At the DFT (r2SCAN) level, a suspended (001)-oriented film, 1.07 nm in thickness, of TiSi2 (titanium disilicide) (Cmcm) (decomposed using atomic-sphere projections, conduction along [100] at 300 K, film of 6 atomic planes) shows a share of the ballistic conductance (layer 1 from the top, Ti/Si) of 18.5 %, a share of the ballistic conductance (layer 2 from the top, Ti/Si) of 15.3 % and a share of the ballistic conductance (layer 3 from the top, Ti/Si) of 16.2 %.